Computed values

r2SCAN+rVV10 with HSE06 band edges predicts that 1L-WTeS/1L-PtSeTe has a ΔE_c (WTeS relative to PtSeTe) of -0.558 eV.

r2SCAN+rVV10 with HSE06 band edges predicts that the cubic SrSe(100)/cubic Mg2Ge(110) interface has a ΔE_v (SrSe relative to Mg2Ge) of -2.47 eV and a ΔE_c (SrSe relative to Mg2Ge) of 0.0510 eV.